Simulation summary

Calculations on the initial uptake of bis(ethylcyclopentadienyl)ruthenium after the inhibitor acetic acid (100 Pa; a layer with a one-molecule gap in each cell wherever it stays) on bare Ru(0001) versus amorphous Si3N4 with 4.3 NH2 and 4.3 NH per nm² (precursor at 10 Pa) with transition-state theory on rev-vdW-DF2//r2SCAN+rVV10 (no better than guessing on published processes) (remark: this method missed its lab check on sticking probabilities; first steps on ideal surfaces, not a film's selectivity; one patch of a glass that a learned potential made; the slab has a lower form; this approach missed its lab check on selectivity; uptake on Ru(0001) is rough; uptake on Si3N4 is rough) yield a log10 of the uptake rate on Ru(0001) over that on Si3N4 (150 °C) of 20.0, a log10 of the uptake rate on Ru(0001) over that on Si3N4 (250 °C) of 16.1 and a log10 of the uptake rate on Ru(0001) over that on Si3N4 (350 °C) of 13.5.